First-principles data

Ar at the Mo Σ3 (112) symmetric tilt GB with [1-10] tilt axis (bcc), one solute per 0.73 nm² of boundary area by r²SCAN (remark: only its sign was checked against measurements) => effect of solute on work of separation, per solute atom, Rice-Wang (positive = cohesion-enhancing, negative = embrittling), ground-state solute site on either fracture surface -7.83 eV, work of separation with solute minus that without, per area (solute at the most stable site of either fracture surface) -1.72 J/m^2
Ru in place of Ti at the coincidence-lattice heterointerface of C54 TiSi2(001) and body-centred cubic Ta(110), 1.18 nm² of interface per impurity atom, 6:15 surface cell coincidence, in-plane misorientation 10.7°, Ta slab strained by 1.6% and 0.2%, a axis shortest and c axis longest by r²SCAN (remark: this method missed its lab check; an idealized interface, with no sites tried inside the Ta; the conductor would break within itself first) => Rice-Wang change in cleavage work per impurity atom (negative when embrittling), impurity left on the Ta side of the cleaved interface 1.61 eV, change in ideal work of separation per area, solute remaining on the Ta surface 0.22 J/m^2
Pd at the Cu(111)/Ta-terminated rock-salt TaN(111) coincidence interface, one impurity atom per 0.72 nm², near-coincidence match of 13:9 surface cells, in-plane rotation 13.9°, misfit accommodated by straining TaN -2.3% and -2.3% by RPBE (remark: the same calculation in r2SCAN missed its lab check; an idealized interface, with no sites tried inside the TaN; the partner has distorted; the conductor would break within itself first) => Rice-Wang change in cleavage work per impurity atom (negative when embrittling), impurity left on the Cu side of the cleaved interface 0.00 eV
Al-site Ta at the coincidence interface of RuAl(110) on O-terminated α-quartz SiO2(0001), one impurity atom per 1.26 nm², near-coincidence match of 10:6 surface cells, in-plane rotation 0°, misfit accommodated by straining SiO2 1.1% and -1% by RPBE (remark: the same calculation in r2SCAN missed its lab check; an idealized interface, with no sites tried inside the SiO2; the partner has distorted; the host has moments that may be an artifact; the interface was relaxed in a higher electronic state; the conductor would break within itself first; the fracture surfaces are metastable; the bare oxygen-rich face may have a lower form) => change in Griffith work of interfacial separation per solute atom (Rice-Wang, negative if embrittling), solute on the RuAl fracture surface 0.08 eV
S impurity at the Ru(0001)/Ti(0001) CSL interface, Γ = 1/1.01 atoms/nm², 16:13 interface supercell, twisted by 13.9°, Ti lattice strained 2.2% and 2.2% by r²SCAN (remark: this method missed its lab check; an idealized interface, with no sites tried inside the Ti; the conductor would break within itself first) => Rice-Wang change in cleavage work per impurity atom (negative when embrittling), impurity left on the Ti side of the cleaved interface -2.79 eV, change in ideal work of separation per area, solute remaining on the Ti surface -0.44 J/m^2
F at the coincidence interface of Cu(111) with Ti-terminated TiN(111), one solute atom per 0.66 nm², matched at 4:3 surface cells, rotated by 30°, TiN strained by -2.4% and -2.4% by RPBE (remark: the same calculation in r2SCAN missed its lab check; an idealized interface, with no sites tried inside the TiN; the conductor would break within itself first) => change in Griffith work of interfacial separation per solute atom (Rice-Wang, negative if embrittling), solute on the TiN fracture surface -3.06 eV
Ti substituting for Al at the coincidence interface of RuAl(110) with Ta-terminated WC-type TaN(0001), one solute atom per 1.51 nm², matched at 6:10 surface cells, rotated by 24.7°, TaN strained by 1.6% and -0.5% by RPBE (remark: the same calculation in r2SCAN missed its lab check; an idealized interface, with no sites tried inside the TaN; the conductor would break within itself first) => change in Griffith work of interfacial separation per solute atom (Rice-Wang, negative if embrittling), solute on the RuAl fracture surface -0.05 eV
Cr solute at the (11-21)[1-100] symmetrical tilt grain boundary in hcp Ru, one solute per 0.84 nm² of boundary area by r²SCAN (remark: only its sign was checked against measurements; the host has moments that may be an artifact) => effect of solute on work of separation, per solute atom, Rice-Wang (positive = cohesion-enhancing, negative = embrittling), ground-state solute site on either fracture surface -0.45 eV, work of separation with solute minus that without, per area (solute at the most stable site of either fracture surface) -0.09 J/m^2
Sc-site Ni at the coincidence interface of Al3Sc(111) on O-terminated α-quartz SiO2(0001), one impurity atom per 0.87 nm², near-coincidence match of 3:4 surface cells, in-plane rotation 30°, misfit accommodated by straining SiO2 1.7% and 1.7% by RPBE (remark: the same calculation in r2SCAN missed its lab check; an idealized interface, with no sites tried inside the SiO2; the partner has distorted; a lower structure may exist; the conductor would break within itself first; the fracture surfaces are metastable; the bare oxygen-rich face may have a lower form) => change in Griffith work of interfacial separation per solute atom (Rice-Wang, negative if embrittling), solute on the Al3Sc fracture surface -0.49 eV
Mo-for-Sc substitution at the Σ11 (113) symmetric [1-10] tilt GB in Al3Sc (L1_2), one solute per 1.11 nm² of boundary area by RPBE (remark: not checked against measurements) => effect of solute on work of separation, per solute atom, Rice-Wang (positive = cohesion-enhancing, negative = embrittling), ground-state solute site on either fracture surface 0.17 eV
interstitial H at the (110) twin boundary in MnP-type NiSi, one solute atom per 0.68 nm² by r²SCAN (remark: not checked against measurements; the fracture surfaces are metastable) => effect of solute on work of separation, per solute atom, Rice-Wang (positive = cohesion-enhancing, negative = embrittling), ground-state solute site on either fracture surface -1.54 eV, ΔE_seg,surf vs interstitial site in bulk NiSi, most stable site on either fracture surface, negative if bound -1.60 eV
interstitial N at the coincidence interface of tetragonal MoSi2(110) with TiN(001), one impurity atom per 1.06 nm², near-coincidence match of 6:12 surface cells, in-plane rotation 1.7°, misfit accommodated by straining TiN 2.7% and -3.8% by r²SCAN (remark: this method missed its lab check; an idealized interface, with no sites tried inside the TiN) => change in Griffith work of interfacial separation per solute atom (Rice-Wang, negative if embrittling), solute on the MoSi2 fracture surface -0.66 eV, change in interfacial work of separation ΔW_sep per area, solute on the MoSi2 side after fracture -0.10 J/m^2
fcc Cu symmetric tilt Σ5 (310)/[001] GB with Y solute, one solute per 0.81 nm² of boundary area by RPBE (remark: only its sign in r2SCAN was checked against measurements) => ΔW_sep per solute atom (Rice-Wang), as-cleaved solute site, negative for embrittlement 0.58 eV
V-segregated Mo(001)/TiN(001) coincidence interface, one impurity atom per 0.79 nm², near-coincidence match of 8:9 surface cells, in-plane rotation 45°, misfit accommodated by straining TiN -0.7% and -0.7% by RPBE (remark: the same calculation in r2SCAN missed its lab check; an idealized interface, with no sites tried inside the TiN) => change in Griffith work of interfacial separation per solute atom (Rice-Wang, negative if embrittling), solute on the TiN fracture surface 3.51 eV
tetragonal MoSi2(110)/bcc Ta(110) coincidence interface with As substituting for Si, Γ = 1/1.06 atoms/nm², 3:7 interface supercell, twisted by 24.7°, Ta lattice strained 1.4% and -3.1% by r²SCAN (remark: this method missed its lab check; an idealized interface, with no sites tried inside the Ta; the conductor would break within itself first) => change in Griffith work of interfacial separation per solute atom (Rice-Wang, negative if embrittling), solute on the MoSi2 fracture surface -0.43 eV, change in interfacial work of separation ΔW_sep per area, solute on the MoSi2 side after fracture -0.06 J/m^2
interstitial nitrogen at the commensurate interface between Ti(0001) and silicon-terminated CoSi2(111), Γ = 1/0.86 atoms/nm², 7:12 interface supercell, twisted by 10.9°, Ti lattice strained -2.2% and -2.2% by GGA-PBEsol (remark: the same calculation in r2SCAN missed its lab check; an idealized interface, with no sites tried inside the Ti; the partner has distorted; the fracture surfaces are metastable; the interface was relaxed in a higher electronic state; the conductor would break within itself first) => change in Griffith work of interfacial separation per solute atom (Rice-Wang, negative if embrittling), solute on the CoSi2 fracture surface 3.86 eV
P occupying Mo sites at the coincidence-lattice interface of tetragonal MoSi2(110) against N-terminated TaN(0001) (WC structure), one impurity atom per 0.71 nm², near-coincidence match of 4:9 surface cells, in-plane rotation 0.1°, misfit accommodated by straining TaN 2.8% and 2.5% by r²SCAN (remark: this method missed its lab check; an idealized interface, with no sites tried inside the TaN; the host has moments that may be an artifact; the fracture surfaces are metastable) => change in Griffith work of interfacial separation per solute atom (Rice-Wang, negative if embrittling), solute on the TaN fracture surface -2.08 eV, change in interfacial work of separation ΔW_sep per area, solute on the TaN side after fracture -0.47 J/m^2
interstitial O at the coincidence interface of Si-terminated NiSi2(111) with O-terminated α-quartz SiO2(0001), one impurity atom per 0.88 nm², near-coincidence match of 7:4 surface cells, in-plane rotation 19.1°, misfit accommodated by straining SiO2 2.4% and 2.4% by RPBE (remark: the same calculation in r2SCAN missed its lab check; an idealized interface, with no sites tried inside the SiO2; the partner has distorted; may depend strongly on the coverage; the conductor would break within itself first; the bare oxygen-rich face may have a lower form) => change in Griffith work of interfacial separation per solute atom (Rice-Wang, negative if embrittling), solute on the NiSi2 fracture surface 0.75 eV
Ti_Si substitutional defect at the Σ5 (210)[001] symmetric tilt GB in NiSi2 (fluorite), one solute per 1.30 nm² of boundary area by GGA-PBEsol (remark: not checked against measurements; the fracture surfaces are metastable; the cut leaves faces that lie above the crystal's plain ones) => ΔW_sep per solute atom (Rice-Wang), as-cleaved solute site, negative for embrittlement 1.25 eV
W replacing Al at the coincidence interface between Al3Sc(111) and Ru(0001), Γ = 1/0.87 atoms/nm², 3:13 interface supercell, twisted by 16.1°, Ru lattice strained 2.7% and 2.7% by r²SCAN (remark: this method missed its lab check; an idealized interface, with no sites tried inside the Ru; the conductor would break within itself first) => change in Griffith work of interfacial separation per solute atom (Rice-Wang, negative if embrittling), solute on the Al3Sc fracture surface 0.30 eV, change in interfacial work of separation ΔW_sep per area, solute on the Al3Sc side after fracture 0.06 J/m^2
Ni at the coincidence interface of Ir(111) with Al-terminated α-Al2O3(0001), one solute atom per 0.77 nm², matched at 3:1 surface cells, rotated by 30°, Al2O3 strained by -1.1% and -1.1% by RPBE (remark: the same calculation in r2SCAN missed its lab check; an idealized interface, with no sites tried inside the Al2O3; the cell's two interfaces act on each other across the thin layer) => Rice-Wang change in cleavage work per impurity atom (negative when embrittling), impurity left on the Ir side of the cleaved interface 0.08 eV
Ru substituting for Al at the coincidence interface of NiAl(110) with Ta-terminated WC-type TaN(0001), one impurity atom per 1.51 nm², near-coincidence match of 13:20 surface cells, in-plane rotation 16.1°, misfit accommodated by straining TaN 1.5% and -0.6% by RPBE (remark: the same calculation in r2SCAN missed its lab check; an idealized interface, with no sites tried inside the TaN; the conductor would break within itself first) => change in Griffith work of interfacial separation per solute atom (Rice-Wang, negative if embrittling), solute on the NiAl fracture surface 1.35 eV
Mo substituting for Al at the Σ5 (310)[001] symmetric tilt grain boundary in θ-CuAl2, one solute atom per 0.91 nm² by r²SCAN (remark: not checked against measurements) => effect of solute on work of separation, per solute atom, Rice-Wang (positive = cohesion-enhancing, negative = embrittling), ground-state solute site on either fracture surface 0.24 eV, work of separation with solute minus that without, per area (solute at the most stable site of either fracture surface) 0.04 J/m^2, E_seg^FS (substitutional in bulk CuAl2 → lowest-energy site on either fracture surface, negative = bound) -0.32 eV
fcc Al symmetric tilt Σ5 (310)/[001] GB with Ti solute, one solute per 1.01 nm² of boundary area by RPBE (remark: only its sign in r2SCAN was checked against measurements; may depend on the cell's size) => effect of solute on work of separation, per solute atom, Rice-Wang (positive = cohesion-enhancing, negative = embrittling), ground-state solute site on either fracture surface 0.15 eV